DFT results

compound	space group	case	method	remark	result
Ba31 N1 O31 Y1	#99	-	r2SCAN0	-	volume per atom 20.8 Å^3/atom
Sr2La3Ge3	P63/mcm	-	r2SCAN+rVV10	-	formation enthalpy -0.78 eV atom⁻¹
Cr1 Li1 Mn1 O4	#91	-	r2SCANh	-	calculated band gap 3.09 eV
SrAl2Te4	P4/nbm	carriers: holes	HSE06 with spin-orbit coupling where it matters, averaged at 300 K, over all directions	-	average hole effective mass (HSE06) 0.56 m0
La3 O12 Sc5(001) slab	#6	-	r²SCAN	-	surface energy 1.30 J/m^2
ScIn7O12	R-3	gap: HSE06, wavelength: 589, thickness: 500	r2SCAN with independent particles and HSE06's gap, where absorption reaches 1 per μm	0.35 eV above the gap	threshold energy hν for an absorption coefficient of 1 per micron 3.42 eV
RhAsSe	Pca21	-	HSE06	-	calculated minimum direct energy gap 2.03 eV; calculated fundamental gap including spin–orbit effects 1.46 eV
ZnAl2GeAs4	Cmc21	-	r²SCAN	-	K_0 72 GPa